Computed values

Q: What does rev-vdW-DF2 give for SiCl₂I on Si-terminated MnP-type RhSi(011), axes b < a < c (remark: this method missed its lab check)?
A: The E_f (vs. HCl(g), SiH₄(g), HI(g), H₂(g)) is -3.79 eV.

Task: estimate the r²SCAN+rVV10 result for the band of the antisymmetric N-H stretch of weakly hydrogen-bonded NH2 bonded to Si (9 modes per cell) on β-Si₃N₄(0001) covered with NH₂ (6.0 nm⁻²) and NH (6.0 nm⁻²) (1.5 nm² cell) (remark: such values missed their lab check in r2SCAN+rVV10; rough for a hydrogen-bonded group).
Answer: fundamental frequency in the Morse oscillator model 3441 cm⁻¹

Q: What does rev-vdW-DF2 give for the cyclo[CH(CH₂CH₃)CH₂CH₂CH₂CH₂] ring on the Ru/Si termination of CsCl-type RuSi(110)?
A: The ΔZPE of adsorption is -0.06 eV, the net adsorbate charge (Bader partitioning of the electron density) is -0.01 e, the work function shift on adsorption at 1 adsorbate per 0.97 nm² is -0.79 eV and the highest unscaled harmonic adsorbate frequency ω_max is 3011 cm⁻¹.

Task: estimate the rev-vdW-DF2 result for the sublimation 1/2 Zr2(thd)2(OiPr)6(s) → ZrC20H40O5(g) (molecular crystal, space group P-1, 1 formula unit per primitive cell, an ordered model of a disordered crystal) (remark: this method missed its lab check on differences between like compounds; this functional's sublimation energies depend on the pseudopotentials).
Answer: static-lattice sublimation energy 197.4 kJ mol⁻¹ and solid-to-gas enthalpy change at 298 K 193.2 kJ mol⁻¹